Q: What does HSE06-D3(BJ)//r²SCAN+rVV10 with a ωB97M-V cluster correction give for the etch step (*Si)Si(OH)3 + HF(g) → *SiH + SiF(OH)3(g) (HF breaking the last Si-Si back bond) on Si(111), with one H on each top Si atom (1.15 nm² cell) (remark: r2SCAN+rVV10 missed its lab check on barriers)?
A: The reaction barrier measured from the adsorbed initial state is 1.76 eV, the E_TS (relative to separated reactants) is 1.25 eV and the transition-state energy relative to the adsorbed products is 2.81 eV.

Q: What does rev-vdW-DF2//r²SCAN+rVV10 give for the reaction O-WF5* + GeH4 → O-WHF4* + GeH3F (ligand swap with a co-reactant; following O-H* + WF6 → O-WF5* + HF; the grafted W is bonded to one O of the surface) on silanol-terminated SiO2(101) in the α-cristobalite structure, α_OH = 4.9 OH/nm² (single silanols only) (1.63 nm² cell) (remark: not checked against measurements)?
A: The activation energy with respect to the adsorbed reactant is 1.33 eV, the TS energy vs. separated reactants is 1.10 eV, the barrier for the back reaction of the adsorbed products is 0.44 eV and the maximum uphill energy along the full pathway through desorption, from any state to any later one is 1.49 eV.